Simulation summary

Calculations on NbOI2-structured NbOI2 in the monolayer limit (at +4% strain along the metal-oxygen chain axis with the other axis held, in a form with no polar shift, on the polar form's lattice) with LDA (remark: not checked against measurements) yield an energy difference ΔE (this structure minus the polar one) of 150.98 meV per 8-atom cell.